Computed values

[RPBE//rev-vdW-DF2] reaction CH3CHNCH3(a) → CH3CNCH3(a) + H(a) on RhSi(011) in the MnP structure with Si termination (axes b < a < c) (remark: not checked against measurements): reaction energy with each species adsorbed separately = 0.10 eV
[rev-vdW-DF2] TaBr5 adsorbed on Al-terminated Al3Ta(110) precovered with 7.2 Br per nm², 1.4 nm² cell (remark: this method missed its lab check on clean surfaces; the surface itself rearranges; may include a further rebuilding of the surface): adsorption energy (negative values indicate binding) = -0.47 eV